Relaxed structures from a DFT study of a Ga vacancy near the interface of Al2O3 on In0.5Ga0.5As(110)

They can include metastable forms and reference structures, such as a clean host or a free molecule. Learned potentials proposed many of the starting structures, and made any amorphous part.

A periodic cell (Al120As108Ga59H8In48O180, charge +1), relaxed in HSE06:
523
Lattice="11.849 12.4576 0 -11.849 12.4576 0 0.4713 -0.3127 30.4117" pbc="T T T"
As 1.695 4.119 0.173
As 1.635 8.227 0.213
As -4.471 8.257 0.2
As 7.373 8.261 0.195
As 1.646 16.586 0.176
As 1.678 20.704 0.209
As -10.178 12.44 0.323
As 1.627 12.439 0.335
As -4.019 16.586 0.442
As 7.823 16.586 0.431
Ga 3.118 6.191 0.507
Ga 3.112 18.641 0.504
Ga 9.095 14.357 0.646
Ga -2.936 6.441 0.667
Ga 8.966 10.021 0.729
Ga -2.772 14.352 0.699
Ga -2.936 18.908 0.664
Ga -2.897 10.022 0.764
Ga 2.729 10.298 0.849
As 7.771 12.274 0.84
Ga -9.069 10.314 0.856
Ga -9.039 14.543 0.9
Ga 2.759 14.554 0.893
As -4.079 12.274 1.006
H 8.596 12.289 2.113
H -3.224 12.285 2.261
In 0.273 4.117 2.376
In 0.231 16.584 2.385
In 0.313 20.685 2.446
In -5.766 8.213 2.48
In 0.287 8.21 2.46
In 6.08 8.219 2.48
In -11.638 12.363 2.505
In 0.174 12.361 2.517
In -5.702 16.616 2.513
In 6.139 16.616 2.502
As -1.326 2.029 2.627
As -1.379 6.181 2.562
As 4.476 6.164 2.594
As -7.388 10.273 2.649
As 4.421 10.264 2.626
As 4.48 14.569 2.635
As 4.471 18.622 2.589
As -1.38 18.666 2.56
As -1.362 22.704 2.639
As -1.382 10.239 2.684
In 5.869 12.395 2.7
As -1.352 14.486 2.699
As -7.338 14.563 2.669
In -5.953 12.399 2.925
As 1.742 4.095 4.602
Ga -2.782 6.171 4.63
As -4.187 8.229 4.594
As 1.782 8.204 4.621
As 7.663 8.246 4.587
As -10.085 12.397 4.638
Ga 9.039 14.467 4.644
As -4.156 16.565 4.635
As 1.727 16.575 4.582
As 7.693 16.554 4.615
Ga -2.786 18.648 4.626
As 1.781 20.685 4.627
Ga 3.172 6.127 4.673
Ga -8.73 10.315 4.719
Ga -2.866 10.317 4.683
Ga 3.089 10.308 4.712
Ga 9.033 10.316 4.653
As 1.725 12.403 4.651
As 7.631 12.398 4.665
Ga -8.719 14.488 4.736
Ga -2.858 14.456 4.721
Ga 3.092 14.504 4.707
Ga 3.158 18.613 4.663
As -4.254 12.391 4.991
As -1.448 2.009 6.717
In 0.146 4.084 6.672
As 4.514 6.146 6.746
As -1.449 6.159 6.718
In -5.8 8.248 6.652
In 0.176 8.203 6.67
In 6.096 8.229 6.687
As -1.418 10.329 6.697
As 4.508 10.315 6.724
As -7.329 10.356 6.75
In -11.681 12.411 6.71
In -5.764 16.51 6.708
In 6.1 16.548 6.702
In 0.2 16.639 6.695
As 4.498 18.611 6.729
As -1.439 18.661 6.704
In 0.15 20.73 6.661
As -1.444 22.804 6.706
In 0.163 12.433 6.757
In 6.086 12.406 6.776
As -7.319 14.416 6.8
As 4.487 14.482 6.754
As -1.416 14.56 6.785
In -5.674 12.368 7.347
As 1.707 4.101 8.777
Ga -2.794 6.079 8.805
Ga 3.1 6.152 8.771
As -4.229 8.118 8.771
As 1.742 8.241 8.76
As 7.68 8.259 8.777
Ga -2.559 9.851 8.765
Ga -8.752 10.276 8.757
Ga 3.13 10.301 8.767
Ga 9.049 10.333 8.777
As -10.091 12.397 8.782
As 1.782 12.4 8.788
As 7.674 12.399 8.843
Ga -8.75 14.51 8.818
As -2.898 14.454 8.791
Ga 3.129 14.494 8.828
Ga 9.056 14.453 8.808
As 7.663 16.501 8.805
As -4.113 16.609 8.797
As 1.767 16.57 8.781
Ga 3.116 18.648 8.774
Ga -2.744 18.697 8.804
As 1.708 20.691 8.757
In -5.715 12.388 10.335
As 4.502 6.154 10.797
As -7.338 10.339 10.76
As -1.459 10.342 10.847
As 4.51 10.321 10.8
In 0.153 12.434 10.817
As -1.432 14.567 10.807
As 4.486 18.614 10.82
As -1.459 22.804 10.843
In 0.164 -0.046 10.854
As -1.451 2.02 10.893
In 0.158 4.079 10.89
As -1.444 6.159 10.887
In -5.805 8.241 10.884
In 0.167 8.229 10.851
In 6.083 8.231 10.854
In 6.068 12.42 10.917
As -7.349 14.422 10.856
As 4.464 14.479 10.917
In -5.788 16.509 10.872
In 6.076 16.541 10.894
In 0.202 16.628 10.867
As -1.431 18.662 10.902
In 0.16 20.744 10.866
As -4.314 12.444 12.675
Ga -8.647 10.338 12.837
Ga -2.975 10.362 12.824
As 1.803 4.072 12.931
Ga 3.139 6.157 12.854
As 1.778 8.252 12.898
Ga 3.163 10.331 12.851
Ga 8.941 10.357 12.853
As -10.071 12.369 12.92
As 1.733 12.38 12.919
Ga -2.902 14.468 12.87
Ga 3.133 18.635 12.875
As 1.794 20.729 12.898
Ga -2.833 6.154 12.958
As -4.221 8.214 12.951
As 7.628 8.239 12.958
As 7.603 12.443 13.024
Ga -8.685 14.434 12.981
Ga 3.12 14.456 13.016
Ga 9.007 14.479 12.966
As -4.225 16.575 12.966
As 1.78 16.554 12.955
As 7.624 16.556 13.002
Ga -2.835 18.641 12.96
As -1.589 10.294 14.818
As -7.228 10.395 14.835
In 0.088 8.319 14.907
As 4.576 10.406 14.87
In -0.012 12.348 14.874
In 11.881 12.348 14.871
As -1.414 14.509 14.873
In 0.134 20.801 14.931
As -1.556 22.755 14.862
As -1.367 2.049 14.967
In 0.228 4.093 15.023
As -1.397 6.157 14.988
As 4.394 6.175 14.969
In -5.832 8.207 15.042
In 6.007 8.231 15.037
In 0.175 16.561 15.014
As 4.391 18.617 14.989
As -1.398 18.653 14.993
In -5.57 12.461 15.1
As -7.368 14.451 15.116
In -5.85 16.547 15.057
In 6.012 16.541 15.105
As 4.456 14.459 15.155
In 6.241 12.458 15.314
Ga 2.615 6.449 16.684
Ga -8.766 10.339 16.718
Ga 3.005 10.299 16.724
Ga 2.61 18.912 16.699
Ga -2.917 10.263 16.905
Ga 8.941 10.28 16.93
As -10.197 12.373 16.909
As 1.611 12.371 16.908
As -3.961 16.343 16.921
Ga -2.825 6.036 17.006
Ga -9.015 14.49 17.013
Ga 2.794 14.493 17.021
As 7.912 16.311 16.963
Ga -2.838 18.521 16.996
As 1.363 8.477 17.114
As 1.426 20.98 17.129
As -4.268 8.078 17.166
As 7.57 8.099 17.168
Ga -2.349 14.299 17.183
As 1.508 4.252 17.315
As -4.056 12.453 17.292
Ga 9.579 14.262 17.275
As 1.458 16.709 17.307
As 7.825 12.456 17.439
H 3.951 10.394 17.994
H -7.8 10.464 17.97
H -4.745 16.437 18.209
H 7.126 16.444 18.25
O 3.58 6.639 18.327
O -1.532 9.974 18.285
O 3.569 19.08 18.343
O -1.52 22.44 18.3
O -1.053 2.811 18.449
O -1.115 15.22 18.403
O -1.908 17.985 18.828
O -1.888 5.539 18.855
O -8.449 13.913 18.899
O 3.379 13.907 18.895
O 10.472 12.93 19.041
Al -0.585 16.827 19.022
Al -0.53 4.422 19.09
O -1.432 12.892 19.079
O -6.866 16.518 19.146
O 4.973 16.513 19.146
Al -0.877 11.319 19.214
Al 10.978 11.335 19.222
Al -9.748 12.598 19.284
Al 2.083 12.588 19.283
Al 3.794 5.283 19.401
Al 3.789 17.736 19.424
Al 3.856 7.847 19.575
Al -4.82 8.442 19.617
Al 7.034 8.442 19.622
O -6.694 9.02 19.573
O 5.156 9.026 19.584
Al 3.85 20.301 19.58
Al -2.124 9.093 19.726
O -3.813 9.872 19.682
O 8.044 9.867 19.7
O 0.787 11.161 19.719
Al -2.116 21.557 19.735
O 0.791 23.637 19.728
O -3.104 7.653 19.873
Al -0.727 14.241 19.939
O -3.092 20.111 19.865
Al -0.688 1.811 19.957
Al -7.831 15.14 19.998
Al 4.007 15.13 19.996
O -5.584 11.573 20.056
O 6.259 11.561 20.077
O 2.778 4.086 20.234
O -8.653 11.273 20.237
O 3.189 11.269 20.247
O 2.769 16.532 20.233
Al -2.856 18.477 20.245
O 1.103 1.359 20.27
Al -2.862 6.02 20.254
O 2.285 8.357 20.34
Al -6.994 10.614 20.317
Al 4.847 10.609 20.342
O 1.076 13.806 20.257
O 0.706 5.695 20.415
O 5.919 14.748 20.426
O -5.915 14.753 20.428
Al -5.616 16.47 20.412
Al 6.226 16.465 20.409
O 0.729 18.179 20.442
O 2.292 20.828 20.351
O -4.513 5.373 20.54
O 4.52 6.5 20.516
Al 1.877 10.097 20.534
O -4.507 17.835 20.533
O 4.514 18.958 20.529
Al 1.881 22.567 20.537
O -0.923 3.597 20.733
O -0.576 8.522 20.669
O -0.948 16.046 20.686
O -0.573 20.992 20.681
O -1.79 10.708 20.771
O 10.065 10.733 20.774
Al -3.755 11.186 20.777
Al 8.086 11.192 20.779
Al -5.542 13.127 20.773
Al 6.305 13.125 20.773
Al 0.778 7.385 20.9
Al 0.789 19.857 20.919
O -3.814 12.969 21.121
O 8.034 12.975 21.12
O -5.165 7.942 21.39
O 6.691 7.944 21.394
Al 1.657 4.613 21.494
Al 1.655 17.076 21.493
Al 5.927 6.321 21.607
Al 5.927 18.774 21.611
O 10.662 13.646 21.69
O -1.195 13.657 21.699
O -8.308 14.602 21.68
O 3.522 14.586 21.674
Al 1.85 1.785 21.797
Al 1.826 14.239 21.782
O -2.032 5.922 21.871
O -6.411 16.963 21.924
O 5.43 16.957 21.922
O -2.021 18.379 21.859
Al -0.678 9.928 21.979
Al -0.676 22.399 21.984
O -6.877 10.185 22.094
O 4.965 10.18 22.113
O -6.624 12.863 22.081
O 5.224 12.861 22.084
Al -1.645 4.19 22.242
O 1.178 9.949 22.151
Al -2.851 13.858 22.242
Al 9.007 13.858 22.236
Al -1.638 16.641 22.22
O 1.183 22.418 22.154
O -4.103 10.474 22.402
O 7.744 10.481 22.408
O 1.13 3.2 22.52
Al -5.409 9.249 22.548
O 1.112 15.657 22.506
Al 6.444 9.25 22.553
O -3.113 15.592 22.61
O 8.736 15.589 22.613
O 2.613 5.436 22.722
O 0.561 7.069 22.711
O 2.611 17.887 22.73
O 0.563 19.547 22.729
Al -1.228 7.139 23.005
O -10.441 12.961 22.965
O 1.394 12.959 22.958
Al -7.037 14.422 23.003
Al 4.799 14.42 22.997
Al -1.227 19.603 23
Al -0.402 12.871 23.061
Al 11.461 12.875 23.059
O 5.181 6.591 23.173
O -1.432 8.866 23.19
Al -7.102 11.596 23.237
Al 4.742 11.599 23.246
O 5.185 19.042 23.179
O -1.435 21.332 23.191
Al 4.311 5.026 23.34
O -0.821 11.229 23.294
O 11.034 11.237 23.301
Al 4.308 17.48 23.343
O -0.725 4.382 23.721
Al 1.947 9.659 23.719
O -2.918 12.883 23.72
O 8.931 12.889 23.717
O -0.731 16.833 23.71
Al 1.954 22.116 23.72
O 2.875 8.178 23.832
O 2.88 20.633 23.834
Al 1.953 6.615 23.919
O -5.409 14.414 23.893
O 6.431 14.417 23.892
Al 1.953 19.072 23.921
Al -3.905 11.377 23.957
Al 7.941 11.386 23.962
O -7.581 15.87 24.047
O 4.259 15.865 24.044
O -8.65 10.888 24.133
O 3.184 10.894 24.135
Al -4.261 15.746 24.117
Al 7.583 15.745 24.115
O -5.728 8.727 24.18
O 6.124 8.725 24.183
O -5.605 11.678 24.189
O 6.24 11.682 24.196
O -7.769 13.186 24.165
O 4.07 13.186 24.161
Al 0.459 2.992 24.297
Al 0.449 15.444 24.29
O -0.676 1.557 24.366
Al 4.511 7.646 24.402
O -0.681 14.005 24.375
Al 4.514 20.099 24.405
Al -9.512 13.025 24.489
Al 2.326 13.02 24.481
O -1.736 6.701 24.625
Al -1.143 10.033 24.601
O -1.74 19.155 24.616
Al -1.139 22.495 24.604
O -4.926 17.197 24.666
O 6.92 17.198 24.661
O 3.583 6.025 24.909
O 0.682 9.681 24.917
O 3.585 18.479 24.913
O 0.687 22.142 24.916
O 2.054 2.239 24.963
O -2.991 10.268 24.96
O 8.861 10.279 24.961
O 2.044 14.693 24.956
Al -2.353 13.727 25.235
Al 9.501 13.735 25.225
Al -0.625 5.332 25.263
Al -5.863 13.11 25.278
Al 5.988 13.124 25.272
Al -0.63 17.786 25.253
O 0.894 6.395 25.394
O -3.04 15.361 25.358
O 8.809 15.366 25.352
O 0.892 18.845 25.391
Al -8.16 15.245 25.581
Al 3.677 15.239 25.575
O 0.223 16.291 25.848
O 0.232 3.838 25.855
Al -5.306 8.498 25.896
Al 6.539 8.495 25.9
Al -8.531 11.028 25.97
Al 3.305 11.03 25.973
O -9.803 12.257 26.038
O 2.035 12.26 26.039
O -4.142 12.911 25.961
O 7.703 12.919 25.956
O -4.333 7.003 26.073
O -7.037 8.165 26.122
O 4.806 8.169 26.12
O -4.337 19.458 26.073
Al -2.588 19.479 26.147
Al -2.584 7.026 26.159
O -6.925 11.471 26.305
O 4.911 11.461 26.308
O -6.843 14.257 26.342
O 4.994 14.251 26.339
Al -5.011 17.756 26.294
Al 6.84 17.758 26.289
O -1.087 10.314 26.377
O -1.082 22.769 26.381
Al 3.769 5.614 26.641
Al 3.769 18.062 26.643
O 2.985 3.987 26.737
O 2.976 16.438 26.735
O -1.658 5.644 26.761
O 2.506 9.712 26.825
Al 0.641 9.944 26.773
Al -2.876 10.092 26.787
Al 8.973 10.091 26.782
O -1.663 18.098 26.753
O 2.516 22.168 26.82
Al 0.65 22.4 26.77
O -4.722 9.81 26.916
O 7.125 9.808 26.916
O -1.778 13.856 26.888
O 10.081 13.865 26.873
O 5.358 5.437 27.075
Al 1.168 6.815 27.142
O 5.36 17.885 27.073
Al 1.171 19.265 27.136
Al 1.315 3.665 27.244
Al -2.882 15.494 27.159
Al 8.972 15.495 27.154
Al 1.302 16.117 27.238
O -2.407 8.364 27.287
O -2.408 20.818 27.272
O 2.885 6.964 27.433
O 2.888 19.416 27.431
Al 3.725 8.566 27.508
O -4.137 16.748 27.493
O 7.717 16.75 27.485
Al 3.728 21.019 27.51
O 0.291 8.274 27.591
O 0.298 20.726 27.583
Al -6.099 10.727 27.683
Al 5.744 10.723 27.682
Al -3.937 12.786 27.724
Al 7.904 12.787 27.718
O 0.939 1.975 27.818
Al -10.094 12.777 27.814
Al 1.742 12.78 27.811
O 0.922 14.431 27.825
O 0.737 5.262 27.95
O 0.732 17.716 27.944
O -2.788 11.453 27.992
O 0.485 11.461 27.967
O 9.062 11.46 27.973
O 0.498 23.916 27.959
Al -6.895 13.657 28.086
Al 4.943 13.654 28.083
Al -0.77 1.849 28.232
O -8.463 13.002 28.245
O -1.454 3.497 28.308
Al -1 5.2 28.343
O -5.572 12.323 28.299
O 6.269 12.322 28.293
O 3.372 13.004 28.254
Al -0.786 14.303 28.254
O -3.815 14.431 28.282
O 8.036 14.432 28.272
O -1.462 15.956 28.311
Al -1.004 17.657 28.337
O -7.114 9.573 28.469
O 4.731 9.57 28.473
Al -1.197 8.249 28.627
Al -1.194 20.703 28.606
Al -1.138 11.474 28.793
Al 10.715 11.474 28.767
Al -4.901 15.756 28.867
Al 6.945 15.758 28.854
O -6.421 15.008 29.039
O 5.427 15.008 29.026
O -1.341 6.594 29.349
O -1.343 19.054 29.34
O -1.279 9.809 29.505
O -1.179 13.159 29.52
O 10.697 13.158 29.492
O -1.271 22.262 29.475
H 4.662 5.907 29.768
H 4.652 18.309 29.762
